crystal & theory & remark & refractive index at 633 nm \\
\hline
Zn$_{0.5}$Al$_{0.28}$Sn$_{0.15}$Ga$_{0.07}$O$_x$ glass & r2SCAN with HSE06's shift & a learned potential made the glass & 1.898 \\